Simulation summary

CdMgGe2O4 (R3m, rhombohedral) was studied in PET-OMat-S (machine-learned potential), where its average volume per atom equals 15 Å³ per atom.